First-principles data

According to r2SCAN+rVV10, the (3 3 1) surface of cubic Ti<sub>2</sub>NbZn (Fm-3m, #225) has a surface energy of 2.28 J/m2.

At the r2SCANh level, stannite Cu<sub>2</sub>CdSiTe<sub>4</sub> shows a calculated least direct gap of 1.32 eV, a density of 5.78 g/cm³ and an energy above competing phases of -4 meV/atom. When Cu2CdSiTe4 (I-42m) is measured, the density is 5.8811 g/cm³ (tetragonal, calculated from X-ray cell).

According to DFT (r2SCAN), the (1 0 1) surface of tetragonal SrMg<sub>2</sub>Au<sub>4</sub> (I4/mmm, #139) has a work function of 4.18 eV.

According to G0W0 from r2SCAN, with spin-orbit coupling where it matters, averaged at 300 K, over all directions, Ba3Ga3NbSi2O14 (P321) has a mean hole mass by G0W0 of 4.18 mₑ.

At the Meep, on r2SCAN level, orthorhombic La<sub>5</sub>AuIn<sub>2</sub> (Pbam, #55) shows a contrast of the mask's dense lines of 93.0 % and a mask's difference in best focus between two pitches of 13.5 nm.

At the AMSET without the carriers' screening of phonons (r2SCAN's bands fitted to HSE06's, with spin-orbit coupling) level, LiSiS2 (P2/m) shows a share of polar phonons in the pure crystal's scattering of electrons at 600 K of 82 %, a ratio of the best axis's peak power factor with electrons at 600 K by AMSET to the worst axis's at that doping of 71.0, a peak power factor with electrons at 600 K by AMSET along the best axis of 18.6 μW/(cm K²), a conductivity with 10¹⁹ electrons per cm³ at 600 K by AMSET of 19 S/cm and a mobility with 10¹⁹ electrons per cm³ at 600 K by AMSET of 12 cm²/(V s).

At the DFT (r2SCAN) level, the (21-31) surface of Chevrel-phase NaMo<sub>6</sub>Se<sub>8</sub> shows a surface energy of 0.42 J/m2.

At the HSE06+D3 level, trigonal BaSnTeO<sub>6</sub> (P312, #149) shows a calculated least direct gap of 4.87 eV, a density of 5.73 g/cm³ and an energy above competing phases of -31 meV/atom.